Simulation summary

formula, space group, case, functional, remark, result
the gas-phase dissociation OsS → Os + S, -, -, PBE0-D3(BJ)//ωB97X-D3(BJ), "not checked against measurements; includes a large, rough spin-orbit shift", D_0 4.18 eV
Mo5Si3, I4/mcm, "off-center C on the Mo site, the 16k Mo site", r²SCAN + defect scattering theory, not checked against measurements, "orientationally averaged specific residual resistivity (dilute limit) 47.9 μΩ cm per at.%; a-axis residual resistivity per atomic percent in the dilute limit 47.0 μΩ cm per at.%; residual resistivity increase per at.% of defects along [001], dilute limit 49.6 μΩ cm per at.%"
"Si0.5Ge0.5(100), with OH on each dimer's Si and H on its Ge, on alternate sides of the row", -, "reaction OH* + aniline → NHPh* + H2O, 1.22 nm² cell", r²SCAN+rVV10, one random arrangement of the alloy, "r(Si–N) for the bond formed, product structure 1.75 angstrom"
reduced-density amorphous InGaZnO4 (ρ = 5.53 g cm⁻³), -, "O atom (neighbours Ga at 1.85 Å (which has 4 O), Zn at 1.87 Å (3 O), Ga at 2.13 Å (5 O), In at 2.28 Å (6 O)), defect-free, quenched sample 3", HSE06 ΔSCF on r²SCAN geometries, not checked against measurements; a learned potential made the glass, "O 1s chemical shift in binding energy, referenced to the average of all O sites in the defect-free film 0.27 eV"
bare Ru(0001), -, "reaction Ru(tmm)(CO)3 → C7H5O3Ru* + H* (by C-H scission; Ru(tmm)(CO)3 = tricarbonyl(trimethylenemethane)ruthenium) at a full inhibitor layer of 1,2,4-triazole (bound by triazole → C2H3N3*; 3.8 per nm²), less one molecule per cell,, 1.57 nm² cell", r²SCAN+rVV10, "the inhibitors move aside, over an unknown barrier", transition-state C–H distance (reacting atoms) 1.61 angstrom; transition-state H–Ru distance (reacting atoms) 1.62 angstrom; transition-state C–Ru distance (reacting atoms) 2.10 angstrom
"amorphous Si3N4, surface groups: 4.3 NH2/nm² + 4.3 NH/nm²", -, "reaction N-H* + Ru(EtCp)(NC4H4) → N-Ru(EtCp)* + pyrrole (Ru(EtCp)(NC4H4) = (ethylcyclopentadienyl)(pyrrolyl)ruthenium), 1.16 nm² cell, gas at 10 Pa", transition-state theory on rev-vdW-DF2//r²SCAN+rVV10, this method missed its lab check on sticking probabilities; its edge-sharing tetrahedra may be unusually reactive; one patch of a glass that a learned potential made; the slab has a lower form, "log10 of the net turnover frequency in s⁻¹ at 150 °C, neglecting competing reactions -12.9; log10 of the net turnover frequency in s⁻¹ at 250 °C, neglecting competing reactions -9.7; log10 of the net turnover frequency in s⁻¹ at 350 °C, neglecting competing reactions -7.6; log10 of the net turnover frequency in s⁻¹ at 450 °C, neglecting competing reactions -6.0"
bare Ir(111) slab, -, "F atom (bonded to Ir of the surface; one of 2 alike) of reacted XeF2 (split into Xe (on Ir) and 2 × F (on Ir)), coverage 0.98 per nm²", RPBE ΔSCF on r²SCAN+rVV10 geometries, not checked against measurements; other products may be lower, ΔEB(F 1s) relative to Xe-bonded F in XeF2 gas with the surface's pre-adsorption work function added -3.96 eV
the reaction BHN(C(CH3)(NCH3))(CH3)* → Me-amd* + BH* on Rh(111), -, "Me-amd: N,N'-dimethylacetamidinate", rev-vdW-DF2, not checked against measurements, ΔE_rxn (species adsorbed separately) 0.43 eV